Calculated properties

formula	space group	theory	result
CuPdRhHf	Pmmm	DFT-r2SCAN	main component V$_{zz}$ of the EFG tensor at Pd -8.13 ×10²¹ V/m²; (V$_{xx}$ − V$_{yy}$)/V$_{zz}$ at the Pd site 0.98; magnitude of the Pd quadrupole coupling constant 130 MHz; maximum palladium nuclear quadrupole resonance (NQR) frequency 34.4 MHz; main component V$_{zz}$ of the EFG tensor at Cu -3.00 ×10²¹ V/m²; (V$_{xx}$ − V$_{yy}$)/V$_{zz}$ at the Cu site 0.42
CaCuScTeS2	Cmcm	DFT-r2SCAN	main component V$_{zz}$ of the EFG tensor at Ca -1.41 ×10²¹ V/m²; (V$_{xx}$ − V$_{yy}$)/V$_{zz}$ at the Ca site 0.48; magnitude of the Ca quadrupole coupling constant 1.39 MHz; maximum calcium nuclear quadrupole resonance (NQR) frequency 0.290 MHz; main component V$_{zz}$ of the EFG tensor at Cu 2.97 ×10²¹ V/m²; (V$_{xx}$ − V$_{yy}$)/V$_{zz}$ at the Cu site 0.34
ordered GeTe$_{0.5}$Se$_{0.5}$	R$\bar{3}$m	DFT-r2SCAN	main component V$_{zz}$ of the EFG tensor at Se -3.84 ×10²¹ V/m²; (V$_{xx}$ − V$_{yy}$)/V$_{zz}$ at the Se site 0.00
In$_{3}$Au$_{2}$AgY$_{2}$Sr	Amm2	DFT-r2SCAN	main component V$_{zz}$ of the EFG tensor at Ag 4.95 ×10²¹ V/m²; (V$_{xx}$ − V$_{yy}$)/V$_{zz}$ at the Ag site 0.29
ScLaSrO$_{4}$	I4mm	DFT-r2SCAN	main component V$_{zz}$ of the EFG tensor at Sr -8.40 ×10²¹ V/m²; (V$_{xx}$ − V$_{yy}$)/V$_{zz}$ at the Sr site 0.00; magnitude of the Sr quadrupole coupling constant 62.0 MHz; maximum strontium nuclear quadrupole resonance (NQR) frequency 10.3 MHz; main component V$_{zz}$ of the EFG tensor at La -16.4 ×10²¹ V/m²; (V$_{xx}$ − V$_{yy}$)/V$_{zz}$ at the La site 0.00
Au$_{3}$CuY$_{2}$Ge$_{4}$	P$\bar{4}$m2	DFT-r2SCAN	main component V$_{zz}$ of the EFG tensor at Y 3.25 ×10²¹ V/m²; (V$_{xx}$ − V$_{yy}$)/V$_{zz}$ at the Y site 0.24; main component V$_{zz}$ of the EFG tensor at Cu -1.00 ×10²¹ V/m²; (V$_{xx}$ − V$_{yy}$)/V$_{zz}$ at the Cu site 0.00; magnitude of the Cu quadrupole coupling constant 5.30 MHz; maximum copper nuclear quadrupole resonance (NQR) frequency 2.65 MHz
NpNa$_{2}$Br$_{6}$	P4$_{2}$/mnm	r²SCAN+U	main component V$_{zz}$ of the EFG tensor at Na 0.053 ×10²¹ V/m²; (V$_{xx}$ − V$_{yy}$)/V$_{zz}$ at the Na site 0.36; magnitude of the Na quadrupole coupling constant 0.134 MHz; maximum sodium nuclear quadrupole resonance (NQR) frequency 0.068 MHz
NiGdP	P6$_{3}$/mmc	DFT-r2SCAN	main component V$_{zz}$ of the EFG tensor at Ni 5.15 ×10²¹ V/m²; (V$_{xx}$ − V$_{yy}$)/V$_{zz}$ at the Ni site 0.00; magnitude of the Ni quadrupole coupling constant 20.2 MHz; maximum nickel nuclear quadrupole resonance (NQR) frequency 10.1 MHz; main component V$_{zz}$ of the EFG tensor at P -0.60 ×10²¹ V/m²; (V$_{xx}$ − V$_{yy}$)/V$_{zz}$ at the P site 0.00